First-principles data

Ta2Si (space group #62)
functional: r2SCAN+rVV10
formation enthalpy: -0.59 eV/atom
measured: Ta2Si (I4/mcm): formation enthalpy -125.6 kJ/mol (298 K)

Mn5Co2 (space group #166)
functional: DFT-r2SCAN
G: 53 GPa
Young's modulus (Y): 138 GPa